DFT results

otherwise H-covered Si(001)-2×1, reaction Ga(CH3)3(g) → Ga(CH3)2* + CH3* (dissociative adsorption; Ga(CH3)2 goes to the Ge atom and CH3 to the Si atom) at the two atoms of one dimer (bare Si and bare Ge), 2.36 nm² cell; r²SCAN+rVV10 (remark: this method missed its lab check on barriers; no saddle was found; the barrier from the intact adsorbed state is unknown); E_a from the start of the path 0.00 eV
(111) surface of silicon with one H atop every top-layer Si atom, etch step (*Si)GeBr3 + Br(g) → *Si• + GeBr4(g) (Br• breaking the last Ge-Si back bond, from the Ge side), simulation cell with a 1.15 nm² cross-section parallel to the surface; HSE06-D3(BJ)//r²SCAN+rVV10 (remark: this method missed its lab check on barriers; a barrierless path may exist; semilocal DFT tends to lower or remove radicals' barriers; the saddle covers only a later part of the step); activation energy from the adsorbed state 0.41 eV; largest cumulative energy rise from any state to a later one on the reaction and desorption pathway 0.62 eV
H-covered In0.5Ga0.5P(001)-2×2, reaction In(CH3)3(g) + H* → In(CH3)2* + CH4(g) (exchange with a surface group; the molecule's C atom bonds to the surface group's H atom, and the rest of the molecule stays on the surface) at a surface P atom, one H on each dimer, 1.28 nm² cell; r²SCAN+rVV10 (remark: not checked against measurements; one random arrangement of the alloy); activation energy from the adsorbed state 0.81 eV; E_TS − E(separated reactants) -0.23 eV; backward barrier from the adsorbed products 1.31 eV; max(E_j − E_i) over all states i and later states j of the reaction path, including the desorbed state 0.81 eV
otherwise H-terminated Ge(110), reaction SiH2I2(g) → SiH2I* + I* (dissociative adsorption) at two bonded surface atoms (bare Ge and bare Ge), cell cross-section 1.36 nm² parallel to the surface; HSE06-D3(BJ)//r²SCAN+rVV10 with a ωB97M-V cluster correction (remark: r2SCAN+rVV10 missed its lab check on barriers); activation energy from the adsorbed state 0.24 eV; E_TS − E(separated reactants) -0.48 eV; backward reaction barrier 1.88 eV; energetic span δE, max(E_j − E_i) with state j after state i 0.24 eV
amorphous SiO2 with 4.1×10¹⁴ OH/cm², reaction O-H* + O-AlMe(OiPr)* → (O)2Al(OiPr)* + CH4 (later ligand exchange; following O-H* + AlMe2(OiPr) → O-AlMe(OiPr)* + CH4; the grafted Al is bonded to one O and one OH of the surface), cell cross-section 1.45 nm² parallel to the surface; RPBE//r²SCAN+rVV10 (remark: r2SCAN+rVV10 missed its lab check on barriers; a higher saddle may lie on the way; one patch of a glass that a learned potential made); activation energy 1.08 eV
bare (010) surface of α-MoO3, ligand transfer O* + CF4 → O-CF3* + F*, which hands F to a top Mo atom (originally bonded to 6 O), simulation cell with a 1.29 nm² cross-section parallel to the surface; ωB97M-V//r²SCAN+rVV10 (remark: not checked against measurements; the slab may be too thin); activation energy from the adsorbed state 3.51 eV; E_TS − E_separated reactants 3.30 eV; backward reaction barrier 2.72 eV; highest overall barrier between any state and a later state on the energy profile 3.51 eV
OH-functionalized 4H-SiC(0001) with one group on each top-layer Si atom, reaction OH* + aniline → NHPh* + H2O, cell footprint 0.98 nm²; ωB97M-V//r²SCAN+rVV10 (remark: r2SCAN+rVV10 missed its lab check on barriers; a higher saddle may lie on the way; an unconfirmed saddle; on the hexagonally stacked one of this polytype's two terraces); activation barrier from the adsorbed state 3.40 eV; energy of the transition state with respect to the separated reactants 2.73 eV
hydroxylated m-ZrO2(-111) with 4.5 bridging OH/nm², reaction O-H* + Hf(NO3)4 → O-Hf(NO3)3* + HNO3, cell footprint 1.33 nm²; optB88-vdW//r²SCAN+rVV10 (remark: r2SCAN+rVV10 missed its lab check on barriers; a higher saddle may lie on the way; a lower path may exist; includes a rearrangement of the surface; the adsorbed molecule has a nearly broken bond; the saddle may be that of another motion); activation barrier from the adsorbed state 1.59 eV
bare TiN(100) slab, reaction iPrOH → OiPr* + H* (by O-H scission, with the H going to the surface's N; iPrOH = isopropanol), cell footprint 1.16 nm²; rev-vdW-DF2//r²SCAN+rVV10 (remark: r2SCAN+rVV10 missed its lab check on barriers; its electronic state is in doubt); activation barrier from the adsorbed state 0.38 eV
hydroxylated β-Ga2O3(010) surface (5.8 terminal OH nm⁻², 5.8 bridging OH nm⁻²), reaction O-H* + ZrCl4 → O-ZrCl3* + HCl (first ligand exchange), cell cross-section 1.37 nm² parallel to the surface; r²SCAN+rVV10 (remark: this method missed its lab check on barriers; other bonds change too); activation energy from the adsorbed state 0.86 eV; E_TS − E(separated reactants) -1.59 eV; backward barrier from the adsorbed products 0.35 eV; max(E_j − E_i) over all states i and later states j of the reaction path, including the desorbed state 0.98 eV
Cu2O(100) with 5.6 bridging OH per 100 Å² (model for the native oxide on copper), reaction EtOH → OEt* + H* (by O-H scission; EtOH = ethanol), cell footprint 1.43 nm²; HSE06-D3(BJ)//r²SCAN+rVV10 (remark: r2SCAN+rVV10 missed its lab check on barriers); activation barrier from the adsorbed state 0.73 eV; energy of the transition state with respect to the separated reactants -0.02 eV
bare AlN(10-10), etch step CH3Cl(g) → CH3 (on 1 Al and 1 N) + Cl (on 1 Al) (CH3Cl breaking its C-Cl bond), 0.93 nm² cell; RPBE//r²SCAN+rVV10 (remark: not checked against measurements); activation energy from the adsorbed state 1.33 eV; energy of the transition state with respect to the infinitely separated reactants 0.94 eV; ΔE‡_rev 2.77 eV
amorphous Al2O3 with 7.2 OH per 100 Å² of surface, reaction OH* + PhCOOH → C7H5O2* + H2O (PhCOOH = benzoic acid), cell footprint 1.11 nm²; r²SCAN+rVV10 (remark: this method missed its lab check on barriers; a lower path may exist; an unconfirmed saddle; includes a surface proton's move; one patch of a glass that a learned potential made; the slab has a lower form); activation barrier from the adsorbed state 0.49 eV
otherwise H-covered GaN(0001), reaction NH3(g) + CH3* → NH2* + CH4(g) (exchange with a surface group; the molecule's H atom bonds to the surface group's C atom, and the rest of the molecule stays on the surface) at a surface Sc atom next to Ga, H on three top atoms in four, a neighbouring Ga bears H, 1.05 nm² cell; r²SCAN+rVV10 (remark: not checked against measurements); activation energy from the adsorbed state 0.38 eV; E_TS − E(separated reactants) -1.66 eV; backward barrier from the adsorbed products 0.96 eV
bare amorphous HfO2, ligand transfer O* + Hacac → O-H* + acac*, which hands acac to a top Hf atom (originally bonded to 5 O), 1.19 nm² cell; r²SCAN+rVV10 (remark: not checked against measurements; a higher saddle may lie on the way; no saddle was found; one patch of a glass that a learned potential made; the barrier from the intact adsorbed state is unknown); E_TS − E_IS 0.00 eV
clean Cu(111) surface, reaction BuSH → SH* + C4H9* (BuSH = butanethiol), cell footprint 0.88 nm²; r²SCAN+rVV10 (remark: this method missed its lab check on barriers); activation barrier from the adsorbed state 0.98 eV; energy of the transition state with respect to the separated reactants -0.16 eV
YF3(010), ligand transfer F* + SiHCl(CH3)2 → Cl* + SiHF(CH3)2, which hands Cl to a top Y atom (originally bonded to 8 F), 1.66 nm² cell; HSE06-D3(BJ)//r²SCAN+rVV10 (remark: r2SCAN+rVV10 missed its lab check on barriers); activation energy from the adsorbed state 0.77 eV; E_TS − E_separated reactants 0.12 eV; backward barrier from the adsorbed product state 1.15 eV; largest cumulative energy rise from any state to a later one on the reaction and desorption pathway 0.77 eV
amorphous Ta2O5 with 4.7 OH per nm², reaction O-H* + HfCp2Me2 → O-Hf(C5H5)2Me* + CH4 (HfCp2Me2 = bis(cyclopentadienyl)dimethylhafnium), 1.27 nm² cell; rev-vdW-DF2//r²SCAN+rVV10 (remark: r2SCAN+rVV10 missed its lab check on barriers; one patch of a glass that a learned potential made; the saddle covers only part of the step; the slab has a lower form); activation barrier from the adsorbed state 0.36 eV; energy of the transition state with respect to the separated reactants -0.80 eV
amorphous WO3 slab with a surface OH density of 4.1 per nm², modeling the native oxide on tungsten, reaction O-H* + MoO2Cl2 → O-MoO2Cl* + HCl, cell footprint 1.46 nm²; ωB97M-V//r²SCAN+rVV10 (remark: r2SCAN+rVV10 missed its lab check on barriers; a lower path may exist; one patch of a glass that a learned potential made; other bonds change too); activation barrier from the adsorbed state 0.62 eV; energy of the transition state with respect to the separated reactants -0.21 eV
amorphous Si3N4 surface bearing 4.3 fluorine atoms and 4.3 NH groups per square nanometer, etch step (*N)2SiF2 + HCl(g) → (*N)SiClF2 + *NH (HCl breaking the Si-N back bond; once the site has reacted with 1 HF), Si center, neighbors before reaction F (1.58 Å), F (1.58 Å), N (1.72 Å) and N (1.74 Å), scission of the 1.72 Å bond, 1.16 nm² cell; RPBE//r²SCAN+rVV10 (remark: r2SCAN+rVV10 missed its lab check on barriers; its edge-sharing tetrahedra may be unusually reactive; one patch of a glass that a learned potential made; one site of one small amorphous model; the surface is metastable, as it has a lower form); activation energy from the adsorbed state 1.13 eV; energy of the transition state with respect to the infinitely separated reactants 1.16 eV; ΔE‡_rev 1.05 eV
clean (100) surface of ZrN, etch step *NH + HBr(g) → Br (on 1 Zr) + *NH-H (HBr splitting its H-Br bond; once the site has reacted with 1 HBr), simulation cell with a 1.36 nm² cross-section parallel to the surface; RPBE//r²SCAN+rVV10 (remark: not checked against measurements; a barrierless path may exist; its electronic state is in doubt); activation energy from the adsorbed state 0.45 eV; E_TS − E_separated reactants 0.18 eV; backward reaction barrier 2.03 eV
pristine wurtzite ZnO(10-10), ligand transfer O* + NbF5 → O-NbF4* + F*, which hands F to a top Zn atom (originally bonded to 3 O), simulation cell with a 1.34 nm² cross-section parallel to the surface; r²SCAN+rVV10 (remark: not checked against measurements; a higher saddle may lie on the way); activation energy from the adsorbed state 0.59 eV; E_TS − E_separated reactants -2.44 eV; backward reaction barrier 0.25 eV
otherwise H-terminated Si(001)-(2×1), reaction B2H6(g) → BH3* + BH3(g) (dissociative adsorption; one BH3 stays on the Si atom) at the two atoms of one dimer (bare Si and bare P), cell cross-section 2.36 nm² parallel to the surface; HSE06-D3(BJ)//r²SCAN+rVV10 (remark: r2SCAN+rVV10 missed its lab check on barriers; a lower path may exist; no saddle was found); activation energy from the adsorbed state 1.49 eV; max(E_j − E_i) over all states i and later states j of the reaction path, including the desorbed state 1.49 eV
clean Co(0001) surface, reaction AcOH → C2H3O2* + H* (by C-H scission; AcOH = acetic acid), cell footprint 0.84 nm²; optB88-vdW//r²SCAN+rVV10 (remark: r2SCAN+rVV10 missed its lab check on barriers); activation barrier from the adsorbed state 0.97 eV; energy of the transition state with respect to the separated reactants 0.20 eV